Formula & Theory & Remark & Diffusion barrier of the F_CuV_Cu pair along [1$\bar{1}$0] [eV] & Diffusion barrier of the F_CuV_Cu pair along [11$\bar{2}$] [eV] & Interstitial F migration energy along [1$\bar{1}$0] [eV] & Interstitial F migration energy along [11$\bar{2}$] [eV] \\
\hline
F diffusion along the Σ3(111)[1$\bar{1}$0] symmetric tilt GB in fcc Cu & DFT-PBEsol & the same calculation in r2SCAN missed its lab check & 0.97 & 0.97 & 0.25 & 0.25 \\